DFT results

Formula, Space group, Case, Method, Remark, Work function [eV]
zirconium diboride, -, "(10-11) surface slab, about 13 Å thick", vdW-DF3-opt1, -, 4.33
(100) CaRhGa3 surface, I4mm, 12.6 Å film, r2SCAN, doubtful: the cell's symmetry or starting geometry may have kept it from a lower structure, 3.72
TiFePt2, -, "(100) surface slab, about 8 Å thick ({110} on the underlying tetragonal axes), with Mn for the outermost Fe", LDA, doubtful, 4.40
(101) Hf4ZnGa surface, P4/mcc, 8.1 Å film, HSE03, -, 3.70
(311) IrSn2 surface, Fm-3m, 5.7 Å film, WC, -, 4.51
LaNi2BiSb, P4/nmm, "(100) surface, 4.5 Å film", MS-PBEl, -, 3.86
(100) PtAuCuIn surface, I-4m2, 6.0 Å film, PBEsol, -, 4.63
(10-11) Sr6Rh2Ag surface, P-31m, 9.5 Å film, r2SCAN, -, 2.43
AuIn8Bi2, -, "(100) film, about 8 Å thick (on the ordered crystal's own axes)", PBEsol+D3(BJ), -, 3.76
(10-10) Sc3RhAl3Sn2 surface, P-62m, 12.0 Å film, HISS, -, 3.75
(110) Ti2Ni3Si4 surface, Cmce, 7.0 Å film, PBEsol, -, 4.65
(101) Ti5CuAl4 surface, P4/mmm, 11.1 Å film, HSE06, -, 3.68